According to AM05, O-site Cl (Cl_O) (site 3 of 4) in Ag2CuAsO4 (P1, triclinic) (1 out of 16) has a theoretical widest gap near the Fermi level of 0.628 eV and a theoretical gap between filled and empty levels of 0.019 eV. At the PBEsol level, Ge substituting for Nb in palmierite-type Ba3Nb2O8 (R-3m) (1 in 4) shows a theoretical widest gap near the Fermi level of 4.454 eV and a theoretical gap between filled and empty levels of 0.000 eV.